First-principles data

| compound | space group | system | functional | remark | result |
|---|---|---|---|---|---|
| BaLi₂AlS₄ | I222, No. 23 | same cell size and shape as BaAg₂AlS₄ | PBEsol | doubtful | λ 0.969; mean free path le of conduction electrons at 300 K 1.578 nm |
| Sc₂AgSn | Fm-3m, No. 225 | - | r2SCAN | doubtful: two programs disagree under PBEsol | λ 0.413 |
| WMoIrRu | Pmmm, No. 47 | - | r2SCAN | - | λ 0.599; mean free path le of conduction electrons at 300 K 6.546 nm |
| Zr3Ir2NiZnAl2 | Amm2 | on the lattice of Ti3Ir2NiZnAl2 | PBEsol | doubtful | λ 0.622 |
| CaAlSi | Cmcm, No. 63 | - | r2SCAN | - | λ 0.414; mean free path le of conduction electrons at 300 K 7.323 nm |
| Ru₅Rh₃ | Amm2, No. 38 | - | r2SCAN | - | λ 0.465; mean free path le of conduction electrons at 300 K 5.952 nm |
| Ta₃Nb | Fm-3m, No. 225 | - | r2SCAN | - | λ 1.124; mean free path le of conduction electrons at 300 K 3.015 nm |
| CaYZn₂ | Fm-3m, No. 225 | - | r2SCAN | - | λ 0.509; mean free path le of conduction electrons at 300 K 5.258 nm |
| Ti₃InB | Pm-3m, No. 221 | - | r2SCAN | - | λ 0.387; mean free path le of conduction electrons at 300 K 3.089 nm |
| AgAl | Pmma, No. 51 | - | PBEsol | - | λ 0.291; mean free path le of conduction electrons at 300 K 18.50 nm |
| NiAl₂ | Cmcm, No. 63 | - | r2SCAN | - | λ 0.318; mean free path le of conduction electrons at 300 K 9.296 nm |
| Ta₃CN₂ | Cm, No. 8 | - | r2SCAN | - | λ 0.370; mean free path le of conduction electrons at 300 K 5.188 nm |
| TaNb3Mo4 | Pmmm | - | r2SCAN | - | λ 0.283; mean free path le of conduction electrons at 300 K 14.96 nm |
| rock-salt InAs | Fm-3m, No. 225 | - | PBEsol | doubtful | λ 0.942 |
| Y₂CuPt | Fm-3m, No. 225 | - | r2SCAN | - | λ 0.451; mean free path le of conduction electrons at 300 K 5.878 nm |
| Hf2MoPt | Fm-3m | - | r2SCAN | - | λ 0.129; mean free path le of conduction electrons at 300 K 19.21 nm |